Computed values

With r2SCAN+rVV10, we obtain for KSrIr in P-3m1 a density of 4.03 g/cm³, an energy above competing phases of 42 meV/atom, a cohesive energy of 3.64 eV/atom and a states at Fermi level of 0.70 per eV per atom.
With r²SCAN, we obtain for YRe$_{2}$SiC in #63 a density of 10.74 g/cm³, an energy above competing phases of -29 meV/atom, a cohesive energy of 6.84 eV/atom and a states at Fermi level of 0.43 per eV per atom.
Calculations on Ti(SCN)$_{2}$Cl$_{2}$ in #2 with r2SCAN+D4 yield a density of 1.98 g/cm³ and an energy above competing phases of 197 meV/atom.
Calculations on Th$_{3}$In in #221 with r²SCAN yield a density of 11.06 g/cm³, an energy above competing phases of -12 meV/atom, a cohesive energy of 5.28 eV/atom and a states at Fermi level of 0.97 per eV per atom.
With r²SCAN, we obtain for PdSb$_{5}$ in #164 (treated as non-magnetic) a density of 7.57 g/cm³, a cohesive energy of 2.85 eV/atom and a states at Fermi level of 0.50 per eV per atom.
With r²SCAN, we obtain for Pd$_{3}$IrTe$_{4}$ in #164 a density of 9.87 g/cm³, an energy above competing phases of 111 meV/atom, a cohesive energy of 3.83 eV/atom and a states at Fermi level of 0.48 per eV per atom.
Calculations on NaPtB in #194 with r²SCAN yield a density of 7.52 g/cm³, a cohesive energy of 4.58 eV/atom and a states at Fermi level of 0.286 per eV per atom.
Calculations on Pd$_{7}$Be in #155 with r²SCAN yield a density of 11.03 g/cm³, an energy above competing phases of 72 meV/atom, a cohesive energy of 4.18 eV/atom and a states at Fermi level of 1.20 per eV per atom.
With r2SCAN+rVV10, we obtain for Tl$_{2}$MgSiSe$_{4}$ in #8 a density of 5.80 g/cm³ and a cohesive energy of 3.52 eV/atom.
Calculations on 2H-MoS$_{2}$ with r2SCAN+D4 yield a density of 4.83 g/cm³ and an energy above competing phases of -252 meV/atom. In the lab, MoS2 (P63/mmc) shows a density of 5.06 g/cm³ (hexagonal, molybdenite, 288 K).
With r²SCAN, we obtain for TiMoC$_{2}$ in #160 a density of 6.79 g/cm³, a cohesive energy of 6.96 eV/atom and a states at Fermi level of 0.045 per eV per atom.
Calculations on NbBr$_{2}$F in #12 with rev-vdW-DF2 yield a density of 4.76 g/cm³, an energy above competing phases of 60 meV/atom and a states at Fermi level of 0.42 per eV per atom.
Calculations on RbLuZnF6 in F-43m with r²SCAN yield a density of 5.03 g/cm³, an energy above competing phases of 73 meV/atom and a cohesive energy of 4.77 eV/atom.
Calculations on Cs2PdCl4 in P4/mmm with r2SCAN+rVV10 yield a density of 3.39 g/cm³, an energy above competing phases of 1 meV/atom and a cohesive energy of 3.30 eV/atom. Measurements on Cs2PdCl4 (P4/mmm) find a density of 3.39 g/cm³ (tetragonal).
With r2SCAN+rVV10, we obtain for BiI$_{3}$ in #44 a density of 5.69 g/cm³ and a cohesive energy of 2.18 eV/atom. Experiment gives BiI3 (R-3) a cohesive energy of 1.62 eV per atom (heats of formation). Experiment gives BiI3 (hexagonal, R-3) a density of 5.778 g/cm³ (288 K).
With r2SCAN+rVV10, we obtain for Ba$_{2}$PdTe$_{4}$ in #71 a density of 6.26 g/cm³, an energy above competing phases of 148 meV/atom, a cohesive energy of 3.91 eV/atom and a states at Fermi level of 0.34 per eV per atom.
Calculations on LuY4In3 in Cmcm with r²SCAN yield a density of 6.27 g/cm³, a cohesive energy of 4.01 eV/atom and a states at Fermi level of 1.167 per eV per atom.
Calculations on K$_{2}$Na$_{2}$BeP$_{2}$ in #166 with r2SCAN+rVV10 yield a density of 1.68 g/cm³, an energy above competing phases of 33 meV/atom and a cohesive energy of 2.64 eV/atom.
Calculations on K3Ba5Cu10Te16 in P4mm with r²SCAN yield a density of 5.96 g/cm³, an energy above competing phases of 65 meV/atom, a cohesive energy of 3.39 eV/atom and a states at Fermi level of 0.23 per eV per atom.
With r2SCAN+rVV10, we obtain for Bi$_{2}$GeTe$_{4}$ in #164 a density of 6.87 g/cm³, an energy above competing phases of 41 meV/atom and a cohesive energy of 2.92 eV/atom. In experiments on Bi2GeTe4 (hexagonal, R-3m), the density is 7.54 g/cm³.
With r²SCAN, we obtain for Lu3Al2F15 in P2/c a density of 4.50 g/cm³, an energy above competing phases of 57 meV/atom and a cohesive energy of 5.79 eV/atom.
With r²SCAN, we obtain for Y$_{2}$In in #194 a density of 5.70 g/cm³, an energy above competing phases of -2 meV/atom, a cohesive energy of 4.04 eV/atom and a states at Fermi level of 0.82 per eV per atom.
Calculations on TaReP$_{2}$ in #187 with r²SCAN yield a density of 12.04 g/cm³, a cohesive energy of 6.12 eV/atom and a states at Fermi level of 0.491 per eV per atom.
Calculations on PdTa$_{2}$S$_{6}$ in #12 with r2SCAN+rVV10 yield a density of 6.04 g/cm³, an energy above competing phases of 11 meV/atom, a cohesive energy of 5.37 eV/atom and a states at Fermi level of 0.09 per eV per atom.
Calculations on MnFe$_{2}$P in #225 with r²SCAN yield a density of 7.68 g/cm³, an energy above competing phases of 303 meV/atom, a cohesive energy of 4.08 eV/atom and a states at Fermi level of 0.49 per eV per atom.
Calculations on LiWO$_{3}$ in #161 with r²SCAN yield a density of 7.64 g/cm³, an energy above competing phases of 46 meV/atom, a cohesive energy of 5.89 eV/atom and a states at Fermi level of 0.27 per eV per atom.
With r²SCAN, we obtain for SrCaHg2 in P4/mmm (no spin) a density of 7.63 g/cm³, a cohesive energy of 1.79 eV/atom and a states at Fermi level of 0.592 per eV per atom.
With r²SCAN, we obtain for triclinic BiNbO$_{4}$ a density of 7.37 g/cm³, an energy above competing phases of 8 meV/atom and a cohesive energy of 5.64 eV/atom. In the lab, BiNbO4 (phase not stated) shows a density of 7.297 g/cm³ (from XRD lattice parameters).
With r2SCAN+rVV10, we obtain for LiGeBS$_{4}$ in #82 a density of 2.86 g/cm³, an energy above competing phases of -7 meV/atom and a cohesive energy of 4.18 eV/atom.
With r²SCAN, we obtain for TiRh5Ir4 in R-3m a density of 15.79 g/cm³, a cohesive energy of 6.35 eV/atom and a states at Fermi level of 0.736 per eV per atom.
With GGA-PBEsol, we obtain for ScRh$_{6}$Ir in #225 a density of 12.72 g/cm³ and a states at Fermi level of 0.81 per eV per atom.
With r²SCAN, we obtain for MgAs2O6 in P-31m a density of 5.00 g/cm³, an energy above competing phases of -49 meV/atom and a cohesive energy of 4.49 eV/atom.